Q: What does r2SCAN give for orthorhombic Sc$_2$CuGa$_3$ [Pmm2]?
A: The incompressibility is 96 GPa.

Q: What does r2SCAN give for orthorhombic Tl$_2$Cu$_2$S$_3$ [Pnma]?
A: The crystallographic density D$_x$ is 6.77 g/cm3, the ΔE vs. competing phases is 38 meV atom⁻¹ and the cohesive energy of the solid is 3.29 eV per atom.